DFT results

| Crystal | Space group | Functional | Result |
|---|---|---|---|
| MnO₄Te | Cmmm | r2SCAN | slowest magnon speed 5.5 km/s |
| Au₂Nb₂Pt | Immm | r2SCAN | L* (CIELAB colour) 79; CIE a* -1; color parameter b* 2; colour coordinate C* (CIELAB) 2 |
| As₅FLa₆ | C2/m | r2SCAN+rVV10 | average Bader volume per La atom 23.8 Å3; average Bader volume per As atom 34.7 Å3; average Bader volume per F atom 18.2 Å3 |
| Cr₃InTe₃ | P6₃/m | r2SCAN | ΔE_f -0.26 eV/atom |
| FeRbS₄U₂ | Cmcm | r2SCAN | cell volume per atom 24.1 Å3/atom |
| AgO₈V₃ | P2₁/m | HSE06 | calculated minimum direct band gap 2.11 eV; calculated E_g (with SOC) 2.04 eV |
| Zr5TiIn6 | Immm | r2SCAN | minimum Zr–Ti interatomic distance 3.07 Å; minimum Zr–In interatomic distance 3.08 Å; In–In nearest-neighbor distance 3.10 Å; Zr–Zr nearest-neighbor distance 3.11 Å |
| Cl₆NaV₂ | C2/m | r2SCAN+U | real part of the relative permittivity at 633 nm 3.6; ε″(633 nm) 0.00 |
| MoIr5Al4 | P4/mmm | r2SCAN | DOS at E_F with SOC 0.17 per eV per atom |
| CoYZn₄ | F4̄3m | r2SCAN | total solar absorptance of an opaque surface 40 %; visible light transmittance of a 10 nm film 14 %; average interband ε₂ between 800 and 2500 nm 36 |
| Al₄IrLa | Pmma | r2SCAN | average Bader volume per La atom 23.0 Å3; average Bader volume per Ir atom 40.0 Å3; average Bader volume per Al atom 13.1 Å3 |
| Ca₂Ir₃Zr | P6₃/mmc | r2SCAN | reflectivity at 450 nm 47 %; reflectivity at 550 nm 55 %; reflectivity at 633 nm 56 %; reflectivity at 650 nm 56 % |